Simulation summary

We ran r²SCAN on monoclinic Y₅Sb₃O₁₄ (space group Pm) and found that its net magnetization is 0.0 μB per atom.

We ran r²SCAN on tetragonal Mg₃O₂ (space group P4/nmm) and found that its net magnetization is 0.0 μB per atom.

We ran GGA-PBEsol on Ta12CrAl5C6 (space group P-62m) and found that its net magnetization is 0.0 μB per atom.

We ran r2SCAN+U on orthorhombic Fe₃GaO₆ (space group Ima2) and found that its net magnetization is 1.0 μB per atom.

When Cs2RuO4 (space group Pnma) is calculated with r²SCAN, the net magnetization is 0.0 μB per atom.

We ran r²SCAN on La7B (space group P21/m) and found that its net magnetization is 0.0 μB per atom.

When Tl5Si2 (space group R-3m) is calculated with r²SCAN, the net magnetization is 0.0 μB per atom.

When trigonal PtSi₃ (space group P3̄m1) is calculated with r²SCAN, the net magnetization is 0.0 μB per atom.

When monoclinic K₃Ni₂SbO₆ (space group C2/m) is calculated with r2SCAN+rVV10, the net magnetization is 0.0 μB per atom.

We ran r²SCAN on Fe5Si2S (space group P4/nmm) and found that its net magnetization is 0.0 μB per atom.

When hexagonal Ti₃MnC₂ (space group P6₃/mmc) is calculated with r²SCAN, the net magnetization is 0.0 μB per atom.

We ran r2SCAN+rVV10 on In2HfGeTe6 (space group P-3m1) and found that its net magnetization is 0.0 μB per atom.